First-principles data

VMo4Ir5 (P4/mmm), (110) surface, 7.7 Å film by HISS (remark: doubtful: it includes the strain energy of another functional's geometry) => specific surface energy 3.72 J m⁻²
CrIr₂Rh (P4/mmm), neutral Ir on the Cr site, 32-atom cell, from the pure elements by r²SCAN => formation energy E_f 0.95 eV